compound; system; theory; remark; result
V_O defect in amorphous InGaZnO4; mean of the values at the individual sites; DD-PBE0 + transition-state theory with r2SCAN prefactors; "a learned potential made the glass; not checked against measurements; in r2SCAN it would probably ionise first at most sites; a larger cell would probably lower r2SCAN's barrier at most sites"; "log10 of the lowest-barrier hop's rate per second (charge 0, the vacancy moves, at 100 °C) -9.8; log10 of the lowest-barrier hop's rate per second (charge 0, the vacancy moves, at 400 °C) 0.7"
monoclinic zirconia; F–Cl defect pair (FO–ClO), charge +1, spin 1/2, on the O site with 3 Zr at a mean 2.09 Å and the O site with 3 Zr at a mean 2.09 Å, about C1 symmetry, nucleus: Zr with 7 O at 2.05 to 2.26 Å, 3.23 Å from the atom with the most spin; r2SCAN on HSE06 geometries; -; net spin on the atom (in its Voronoi cell) 0.055 electrons
indium zinc oxide (amorphous, 1 In per 5 Zn); "O atom (bonded to 1 In and 3 Zn; 2.95 Å from the defect) at interstitial H (charge -1; as a hydroxyl; nearest metals Zn at 2.5 Å, Zn at 2.5 Å, Zn at 2.5 Å, Zn at 2.6 Å and Zn at 3.1 Å)"; HSE06 on r2SCAN geometries; "such values missed their lab check; a learned potential made the glass; it may ionize in a larger cell; metals trap two of the electrons, and in HSE06 such forms are almost never as stable as charge +1; the sign means little, as η is near 1"; quadrupole coupling C_Q of ¹⁷O 1.65 MHz
amorphous In-Ga-Zn oxide (In:Ga:Zn = 2:1:3); "H atom (neighbours Zn at 1.75 Å (which has 3 O), In at 1.88 Å (4 O); nearest O at 2.90 and 2.90 Å) at interstitial H (charge -1; as H on metal; nearest metals Zn at 1.7 Å, In at 1.9 Å, Zn at 2.9 Å, Zn at 3.4 Å and Ga at 3.5 Å)"; LAK on r2SCAN geometries; "such values missed their lab check, which had only other elements; a learned potential made the glass; usually not the lowest form at this charge; includes a lasting rearrangement of the glass"; "quadrupole coupling C_Q of ²H 0.062 MHz; field-gradient asymmetry η 0.21"
C_i near the a-Al2O3/a-InGaZn4O7 interface; depth 1.8 Å in amorphous InGaZn4O7 measured from interface 1, bonds to 3 O in the +4 charge state and to 1 O and 2 Zn in the 0 state; TASK; "one site in one model; not converged with the cell's size; its depth differs with its charge; the same calculation in HSE06 missed its lab check"; "effective correlation energy U (charge +3) -2.20 eV; effective correlation energy U (charge +2) 2.67 eV; effective correlation energy U (charge +1) -0.70 eV"
bare Ir(111) slab; "Si atom (in a molecule with no bond to the surface; bonded to N and 3 C; one of 2 alike) of intact adsorbed SiMe3(NHSiMe3), adsorption density 0.98 nm⁻²"; PBEsol ΔSCF on r2SCAN+rVV10 geometries; "its lab check passed, but had no case like this; at best metastable, as a reacted form is lower"; core-level Si 2p3/2 binding energy (from the Fermi level, calibrated to one measured line) 99.65 eV
gallium nitride; Si–Li defect pair (SiGa–LiGa), charge 0, spin 1/2, about Cs symmetry, nucleus: N with 4 Ga at 1.95 to 1.96 Å, 2.99 Å from the atom with the most spin, mean of 2 alike; r2SCAN on HSE06 geometries; in a test radical the isotropic part was over 25% off the all-electron value; "isotropic ¹⁴N hyperfine coupling a 4.80 MHz; axial ¹⁴N hyperfine coupling b (A∥ = a + 2b) 2.77 MHz"
post-reaction adduct of the vapor-phase protonolysis Al(N(CH3)2)3 + PH3 → Al(N(CH3)2)2(PH2) + HN(CH3)2; multiplicity = 1; r2SCAN-D4//ωB97X-D3(BJ); not checked against measurements; enthalpy at 298 K relative to the separated reactants -72.6 kJ/mol